Calculated properties

Within hybrid DFT (HSE06), monoclinic Ge<sub>2</sub>In<sub>2</sub>O<sub>7</sub> (+1.5% biaxial strain in the (001) plane) is found to have a calculated min. direct gap of 3.749 eV. In experiments on unstrained Ge2In2O7 (C2/m), the band gap is 4.43 eV.
GaIn<sub>2</sub>N<sub>3</sub> (P-3m1) (-2% biaxial strain in the (0001) plane) was studied in HSE06@PBE, where its calculated min. direct gap equals 1.756 eV.